First-principles data

eta2-CuAl, neutral Al vacancy defect (v_Al) (next to 6 Al and 6 Cu), supercell of 30 atoms; PBE; mean outward relaxation of the nearest neighbours around the defect -0.055 Å; largest atomic shift in the host crystal 0.143 Å
ordered Hf1.5Ti1.5N2O3 (No. 8), neutral antisite Ti on the Hf sublattice (Ti_Hf) (site 2 of 3), supercell of 48 atoms; PBEsol; mean outward relaxation of the nearest neighbours around the defect -0.070 Å; largest atomic shift in the host crystal 0.083 Å